Calculated properties

| Formula | Space group | Case | Method | Remark | Result |
|---|---|---|---|---|---|
| La₂NiSi₃ | Pmm2, orthorhombic | - | SevenNet-l3i5 (machine-learned potential) | - | E_f -0.78 eV atom⁻¹ |
| Ta3B2 | P4/mbm | - | PET-OMAD-S (machine-learned potential) | - | average volume per atom 12.4 Å3/atom |
| KAsF6 | R-3 | -1.5% uniaxial strain along [0001] | HSE06+BSE | - | binding energy of the lowest Q = 0 exciton 3.602 eV; energy of the lowest optically active exciton 5.780 eV; index of refraction n at a wavelength of 589 nm accounting for electron-hole attraction 1.480 |
| LiScTe₂ | P3̄m1, trigonal | - | DFT (LDA) | doubtful: the gap is so narrow that the bands may be inverted | harmonic mean of the directional hole effective masses 0.239 m₀ |
| Sc₂Pd₂HgAu | Amm2, orthorhombic | - | PET-MAD-S 1.6 (machine-learned potential) | - | average volume per atom 18.0 Å3/atom |
| NbZn₂Si | P4/mmm, tetragonal | - | DFT (PBEsol) | - | lowest zone-centre optic mode frequency (negative when imaginary) 98.31 cm-1 |
| ScInGaN₃ | P3m1, trigonal | at 12 GPa | MVS | - | calculated band gap Eg 2.38 eV |
| Ca₃S₂Te | P3̄m1, trigonal | -0.75% biaxial strain in the (0001) plane | PET-OMat-S (machine-learned potential) | without LO-TO splitting | top zone-centre optical mode 288 cm-1 |